First-principles data

| crystal | system | functional | remark | result |
|---|---|---|---|---|
| interstitial hydrogen near the interfaces of SiO₂ with the two polar faces of GaN | a-SiO₂ on Ga-face GaN(0001), interface 1, 1.8 Å into the a-SiO₂, 1 O neighbours for q = +1, 1 Si for q = -1 | HSE06 | one site in one model; one charge is only metastable; includes a wider rearrangement of the stack; the H stays a proton, with its electrons on the stack's own atoms; its depth differs with its charge; this method missed its lab check; includes rebonding | vertical level above valence band of GaN (charge 0 to +1) 1.01 eV; relaxation energy after the vertical transition (charge 0 to +1) 2.39 eV; mass-weighted displacement ΔQ between the charge states (+1/0) 15.7 amu^½ Å |
| oxygen vacancy (V_O) in the vicinity of the HfO₂/GaN(0001) interface | amorphous HfO₂ on GaN(0001̄) (N face), interface no. 2, 2.1 Å from the interface into the HfO₂, site with 3 Hf nearest neighbours | HSE06 | one site in one model; a lower structure may be missing; this method missed its lab check | vertical level above valence band of GaN (charge +2 to +1) 3.66 eV; relaxation energy after the vertical transition (charge +2 to +1) 1.15 eV; vertical level above valence band of GaN (charge +1 to +2) 1.23 eV; relaxation energy after the vertical transition (charge +1 to +2) 1.28 eV; mass-weighted displacement ΔQ between the charge states (+2/+1) 5.9 amu^½ Å |
| an Al vacancy near the interface of pseudomorphic Al0.25Ga0.75N on GaN(0001) | 4.2 Å into the Al0.25Ga0.75N from interface 1, the Ga face, (0001), of GaN against Al0.25Ga0.75N, at a site bonded to 4 N | HSE06 | one site in one model; a metastable level; a broken-symmetry spin state; this method missed its lab check | vertical level above valence band of GaN (charge +1 to 0) 1.09 eV; relaxation energy after the vertical transition (charge +1 to 0) 0.35 eV; vertical level above valence band of GaN (charge 0 to +1) 0.39 eV; relaxation energy after the vertical transition (charge 0 to +1) 0.35 eV; mass-weighted displacement ΔQ between the charge states (+1/0) 1.5 amu^½ Å |
| an Al vacancy near the interface of pseudomorphic Al0.5Ga0.5N on GaN(0001) | 1.6 Å into the Al0.5Ga0.5N from interface 1, the Ga face, (0001), of GaN against Al0.5Ga0.5N, at a site bonded to 4 N | HSE06 | one site in one model; this method missed its lab check | vertical level above valence band of GaN (charge -1 to -2) 2.37 eV; relaxation energy after the vertical transition (charge -1 to -2) 0.63 eV; vertical level above valence band of GaN (charge -2 to -1) 1.18 eV; relaxation energy after the vertical transition (charge -2 to -1) 0.56 eV; mass-weighted displacement ΔQ between the charge states (-1/-2) 1.5 amu^½ Å |